r²SCAN predicts that Mg3Pd4Sn in I4/mmm has a permittivity at 633 nm (ε1) of -7.9 and a permittivity at 633 nm (ε2) of 5.0.
r²SCAN predicts that Ag4Mg2La in I4/mmm has a permittivity at 633 nm (ε1) of -12 and a permittivity at 633 nm (ε2) of 18.